Calculated properties

With DFT (PBEsol), we obtain for the (010) face of monoclinic In2Ga2As3Sb (space group #8) (thickness t = 6.3 Å) a nearest-neighbor distance averaged over all atoms of 2.535 Å, a slab thickness d between the centres of the outermost atoms of 5.104 Å and a min. internuclear distance of 2.443 Å. Calculations on neutral Ga on the Sc site in hexagonal ScGa3C3 (space group #194) (pure-element reservoirs, 56-atom supercell) with DFT (PBE) yield an E_f of 4.3 eV.